{"formula": "Si dangling bond (backed by three N) near the interface of SiO2 on Si3N4 (model 2)", "case": "2.4 Å into the a-Si3N4 from interface 2", "xc": "r²SCAN", "remark": "one site in one model; shallow levels aren't counted", "stable charge with the Fermi level at the VBM of amorphous Si3N4 [e]": 1, "stable charge with the Fermi level at the CBM of amorphous Si3N4 [e]": -1}